Simulation summary

| Compound | Symmetry | System | Method | Result |
|---|---|---|---|---|
| orthorhombic Lu2TiO5 | Pnma | (001)-oriented surface, outermost layer O, subsurface Lu | r²SCAN | outward relaxation of surface O atoms relative to the slab center -0.05 Å |
| Mg2GeSe4 | Pnma | Sb on Ge's site | HSE06 | (+/0) donor level above the valence band 1.55 eV; (+/0) donor level below the conduction band 0.88 eV; (0/-) acceptor level above the valence band 1.77 eV; (0/-) acceptor level below the conduction band 0.65 eV |